Calculations on a C atom (bonded to 2 H, C and Al; one of 3 alike) of intact adsorbed AlEt3 on amorphous InGaZnO4 with 6.9 OH per nm² (coverage 0.86 per nm²) with PBEsol ΔSCF on r²SCAN+rVV10 geometries (remark: its lab check passed, but had no case like this; one small patch, and a learned potential made the glass; the surface is metastable, as it has a lower form; at best metastable, as a reacted form is lower) yield a C 1s core ionization energy (relative to the vacuum level of the surface with no adsorbate, calibrated using one experimental peak) of 287.89 eV.